First-principles data

NbSn₂S₅Se in P3m1, -0.75% strain applied along the [112̄0] axis / r2SCAN+rVV10 / calculated band gap: 0.00 eV
C₁₀H₁₂N₂O₈S₂ in P1̄, under an applied pressure of 2 GPa / r2SCANh / calculated band gap: 4.79 eV
Cd₃Hg₂SSe₄ in R3m / HSE / calculated band gap: 0.58 eV
RbHgNO₃Cl₂ in P6₃/mmc / HSE / calculated band gap: 5.02 eV
GeCl₂Br₂ in C2/c, under an applied pressure of 3 GPa / HSE06+D3 / calculated band gap: 4.53 eV
MnPt₄CoNi₃ in Imm2, biaxial ε_∥ = +1%, (001) plane / PBEsol+DMFT / calculated band gap: 0.00 eV
C₂H₈MgN₂O₄S₂ in P2₁/c, under an applied pressure of 8 GPa / r2SCAN+rVV10 / calculated band gap: 4.06 eV
Rh₄P₄Se₃S in R3 / GW (G0W0@PBEsol) / calculated band gap: 1.86 eV